At the HSE06 level, the (11-20) surface of SrMnTeO6 (space group P312) (7.6 Å film) shows an ionisation energy of 7.43 eV.

According to r²SCAN, the (100) surface plane of ZrNaRb2OF5 (space group I4mm, tetragonal) (12.3-Å-thick slab) has an ionisation energy of 6.51 eV.

According to HSEsol, the (0001) surface plane of NpCl3 (space group P63/m, hexagonal) (8.4-Å-thick slab) has an ionisation energy of 6.10 eV.

According to r²SCAN, the (010) surface of Ge5Si (space group P21/m) (6.0 Å film, hydrogen-capped) has an ionisation energy of 4.74 eV.

According to MS0, a sheet of Sb6S4Te5 (remark: doubtful) has an ionisation energy of 5.13 eV.

According to HLE17, the (110) surface of AlN (space group P42/mnm) (16.8 Å film) has an ionisation energy of 6.82 eV. Experiment gives AlN (P63mc) an ionisation energy of 9.5 eV (air-exposed epitaxial film, unchanged after sputter and anneal, synchrotron ARUPS).

According to MS-B86bl, the (010) surface plane of ordered Si0.5Ge0.5 (space group P21/m, monoclinic) (7.8-Å-thick slab passivated with hydrogen) has an ionisation energy of 4.64 eV.

According to HSE06, Se substituting for I in a sheet of SrHI (1 in 8) (remark: doubtful) has an ionisation energy of 7.02 eV.

According to r2SCAN+rVV10, the (110) surface plane of PdSrTe (space group I41md, tetragonal) (4.7-Å-thick slab) has an ionisation energy of 3.88 eV.

According to optB88-vdW, the (010) surface plane of LiSeAsS (space group Cm, monoclinic) (5.3-Å-thick slab) has an ionisation energy of 5.29 eV.

At the r2SCAN+D3(BJ) level, an atomically thin sheet of GeSbTe (space group Pnna, orthorhombic) (1 monolayer) shows an ionisation energy of 5.21 eV.

At the r²SCAN level, the (010) surface plane of HgCu2GeSTe3 (space group Cm, monoclinic) (8.5-Å-thick slab) shows an ionisation energy of 5.25 eV.

At the HSE06 level, the (100) surface of Cs2MgI4 (space group I4/mmm) (8.7 Å film) shows an ionisation energy of 5.61 eV.

According to r²SCAN, an atomically thin sheet of Sn2S3 has an ionisation energy of 5.91 eV.

According to HISS, the (110) surface plane of ZrMgN2 (space group I41/amd, tetragonal) (14.1-Å-thick slab) has an ionisation energy of 4.72 eV.

At the HSE06 level, the (11-20) surface plane of HoKS2 (space group R-3m, rhombohedral) (8.0-Å-thick slab) (remark: not the ground state) shows an ionisation energy of 5.19 eV.

At the LDA level, the (010) surface of AgTlS (space group Pnma) (8.7 Å film) shows an ionisation energy of 5.26 eV.

According to PBEsol, the (010) surface plane of ordered Mg0.25Zn0.75Se0.25Te0.75 (space group Cm, monoclinic) (6.4-Å-thick slab) has an ionisation energy of 5.53 eV.

At the HSE06 level, the (110) surface of half-Heusler TiIrAs (space group F-43m) (6.2 Å film) shows an ionisation energy of 4.28 eV.

At the HISS+SOC level, the (101) surface plane of AlInBaTe4 (space group P4/nbm, tetragonal) (8.1-Å-thick slab) shows an ionisation energy of 5.79 eV.

At the PBEsol level, the (010) surface plane of CdTlRbSe2 (space group C2/m, monoclinic) (4.4-Å-thick slab) shows an ionisation energy of 3.98 eV.

At the HISS level, an atomically thin sheet of ordered In0.25Ga0.75Se (space group Cm, monoclinic) (2L) (remark: doubtful) shows an ionisation energy of 6.46 eV.

At the HSE06 level, the (010) surface plane of Mg2CaS3 (space group Immm, orthorhombic) (13.5-Å-thick slab) shows an ionisation energy of 5.80 eV.

At the MS0 level, the (100) surface plane of ZnAg2SiO4 (space group I-4, tetragonal) (4.9-Å-thick slab) shows an ionisation energy of 5.49 eV.

At the r²SCAN level, the (100) surface of Na2CN2 (space group C2/m) (7.1 Å film) shows an ionisation energy of 4.12 eV.

According to rVV10, an atomically thin sheet of ordered SnS1.5Se0.5 (space group P-1, triclinic) (1 monolayer) has an ionisation energy of 6.62 eV.

According to LDA, the (010) surface plane of ordered Sn0.4Ge0.6Se0.8Te0.2 (space group Cm, monoclinic) (8.2-Å-thick slab) has an ionisation energy of 4.86 eV.

According to PBEsol, the (110) surface of Cs2TiF6 (space group Fm-3m) (6.4 Å film) has an ionisation energy of 8.20 eV.

At the HSEsol level, an atomically thin sheet of PtS2 (space group R-3m, rhombohedral) (1 monolayer) shows an ionisation energy of 7.01 eV.

At the PBEsol level, the (010) surface plane of Ag2MgSiSSe3 (space group Cm, monoclinic) (4.1-Å-thick slab) shows an ionisation energy of 5.57 eV.

At the TASK level, the (10-10) surface of MgCd2Se3 (space group P-3m1) (3.4 Å film) shows an ionisation energy of 5.39 eV.

According to HISS, the (10-10) surface plane of MnCsBr3 (space group P63/mmc, hexagonal) (13.1-Å-thick slab) (remark: not the ground state) has an ionisation energy of 6.40 eV.